Calculated properties

DFT-PBEsol run on La5Ga (Cmmm) (remark: doubtful: it relaxed to a cell whose proportions differ from the given one's by over 8%) finished: volume = 29.8 Å³/atom
DFT-r2SCAN run on Li2GeSSe2 (Imm2) finished: volume = 22.3 Å³/atom
MACE-MPA-0 (machine-learned potential) run on W3MoSi2C6 (P3m1) finished: volume = 11.8 Å³/atom
SCAN+rVV10 run on TaAu (Cmme), under 5 GPa pressure finished: volume = 16.6 Å³/atom
DFT-PBEsol run on In4SSe (C2/m), +1% biaxial strain in the (001) plane finished: volume = 25.5 Å³/atom
MS0 run on In3SbSe2 (Immm), under 0.5 GPa pressure finished: volume = 25.7 Å³/atom
DFT-r2SCAN run on gallium sesquitelluride (Cc) finished: volume = 32.2 Å³/atom
DFT-PBEsol run on SrHgSn (P63mc), uniaxial [0001] strain of +2% finished: volume = 28.3 Å³/atom